First-principles data

| crystal | space group | method | remark | result | measured |
|---|---|---|---|---|---|
| Ce3LiS6 | Cmc2_1 | r2SCAN+rVV10 | the magnetic order is undecided | maximum local moment m_max 0.56 μB; magnetization 0.00 T; energy gain of the FM state over the most stable alternative spin configuration -1 meV per magnetic atom | - |
| As16In15Nb | I-43m | r2SCAN+rVV10 | the magnetic order is undecided | maximum local moment m_max 1.11 μB; magnetization 0.03 T; energy gain of the FM state over the most stable alternative spin configuration 0.0 meV per magnetic atom | - |
| AgAl7O48W12 | P1 | DFT-r2SCAN | the magnetic order is undecided | maximum local moment m_max 0.84 μB; magnetization 0.02 T; energy gain of the FM state over the most stable alternative spin configuration 0.0 meV per magnetic atom | - |
| Dy2FeCo2 | Immm | DFT-r2SCAN | 4f moments left out | maximum local moment m_max 2.76 μB; magnetization 0.00 T; absolute value of the spin polarization at EF 0.00 %; energy gain of the FM state over the most stable alternative spin configuration -44 meV per magnetic atom | - |
| Ho5In4Zn | P4/mmm | DFT-r2SCAN | 4f moments left out; the magnetic order is undecided | maximum local moment m_max 0.13 μB; magnetization 0.01 T; absolute value of the spin polarization at EF 5 %; energy gain of the FM state over the most stable alternative spin configuration 2 meV per magnetic atom | - |
| GdO4V2 | I4_1/amd | DFT-r2SCAN | the magnetic order is undecided | maximum local moment m_max 6.82 μB; magnetization 0.00 T; absolute value of the spin polarization at EF 0.00 %; energy gain of the FM state over the most stable alternative spin configuration -63 meV per magnetic atom | - |
| Ni2Ti5Zn4 | Pbam | DFT-r2SCAN | the magnetic order is undecided | maximum local moment m_max 0.71 μB; magnetization 0.13 T; absolute value of the spin polarization at EF 8 %; energy gain of the FM state over the most stable alternative spin configuration 0.0 meV per magnetic atom | - |
| C4HfUZr2 | R3m | DFT-r2SCAN | - | maximum local moment m_max 1.00 μB; magnetization 0.00 T; absolute value of the spin polarization at EF 0.00 %; energy gain of the FM state over the most stable alternative spin configuration -6 meV per magnetic atom | - |
| N8Pr7U | Fm-3m | r2SCAN+rVV10 | 4f moments left out | maximum local moment m_max 1.02 μB; magnetization 0.05 T; absolute value of the spin polarization at EF 26 %; energy gain of the FM state over the most stable alternative spin configuration 6 meV per magnetic atom | - |
| NdScSi | I4/mmm | DFT-PBEsol | 4f moments left out; the magnetic order is undecided | maximum local moment m_max 0.15 μB; magnetization 0.10 T; absolute value of the spin polarization at EF 10 %; energy gain of the FM state over the most stable alternative spin configuration 4 meV per magnetic atom | - |
| CoNTi3 | Cmcm | DFT-r2SCAN | the magnetic order is undecided | maximum local moment m_max 0.83 μB; magnetization 0.00 T; absolute value of the spin polarization at EF 0.00 %; energy gain of the FM state over the most stable alternative spin configuration -2 meV per magnetic atom | - |
| Sr2MnO4 | I4/mmm | r2SCAN+U | - | maximum local moment m_max 2.55 μB; magnetization 0.00 T; energy gain of the FM state over the most stable alternative spin configuration -57 meV per magnetic atom | ordered moment 2.42 μB (K2NiF4 type, for Mn, along c, neutron diffraction) |
| FeTiTaO6 | P42nm | r2SCAN+U | - | maximum local moment m_max 4.02 μB; magnetization 0.00 T; energy gain of the FM state over the most stable alternative spin configuration -7 meV per magnetic atom | - |
| BFe6P | C2 | DFT-r2SCAN | - | maximum local moment m_max 2.71 μB; magnetization 1.98 T; absolute value of the spin polarization at EF 46 %; energy gain of the FM state over the most stable alternative spin configuration 62 meV per magnetic atom | - |
| Ca2Ir3Mn | R-3m | DFT-r2SCAN | - | maximum local moment m_max 3.61 μB; magnetization 0.00 T; absolute value of the spin polarization at EF 0.00 %; energy gain of the FM state over the most stable alternative spin configuration -38 meV per magnetic atom | - |
| O6Si2W | C2/c | r2SCAN+U | the magnetic order is undecided | maximum local moment m_max 0.91 μB; magnetization 0.21 T; energy gain of the FM state over the most stable alternative spin configuration 0.0 meV per magnetic atom | - |
| Br3FU | C2/m | r2SCAN+D4 | - | maximum local moment m_max 1.55 μB; magnetization 0.16 T; energy gain of the FM state over the most stable alternative spin configuration 1 meV per magnetic atom | - |
| BiGdTe3 | R3m | DFT-r2SCAN | - | maximum local moment m_max 7.03 μB; magnetization 0.00 T; energy gain of the FM state over the most stable alternative spin configuration -1 meV per magnetic atom | - |
| FeSiTb | P4/nmm | r2SCAN+rVV10 | 4f moments left out | maximum local moment m_max 2.34 μB; magnetization 0.00 T; absolute value of the spin polarization at EF 0.00 %; energy gain of the FM state over the most stable alternative spin configuration -41 meV per magnetic atom | saturation moment per atom 1.37 μB (PbFCl type) |
| V6CrGa | Pm-3 | DFT-r2SCAN | - | maximum local moment m_max 1.83 μB; magnetization 0.02 T; absolute value of the spin polarization at EF 19 %; energy gain of the FM state over the most stable alternative spin configuration 81 meV per magnetic atom | - |
| PrScSi | I4/mmm | r2SCAN+rVV10 | 4f moments left out | maximum local moment m_max 0.25 μB; magnetization 0.16 T; absolute value of the spin polarization at EF 46 %; energy gain of the FM state over the most stable alternative spin configuration 12 meV per magnetic atom | - |
| AlBa2Cu2 | R-3m | DFT-r2SCAN | the magnetic order is undecided | maximum local moment m_max 0.02 μB; magnetization 0.02 T; absolute value of the spin polarization at EF 5 % | - |
| CeSSb | P4/nmm | r2SCAN+rVV10 | the magnetic order is undecided | maximum local moment m_max 0.96 μB; magnetization 0.00 T; absolute value of the spin polarization at EF 0.00 % | - |
| Fe4Pt5Zn | P4/mmm | DFT-r2SCAN | - | maximum local moment m_max 3.32 μB; magnetization 1.21 T; absolute value of the spin polarization at EF 52 %; energy gain of the FM state over the most stable alternative spin configuration 10 meV per magnetic atom | - |